Calculated properties

Within BLYP, Ru₃Rh [Pmm2, orthorhombic] is found to have a cell volume per atom of 15 Å³ per atom.

CaMg₂Sb₂O₈ [P3̄, trigonal] was studied in GGA-PBEsol, where its computed Eg equals 2.2 eV.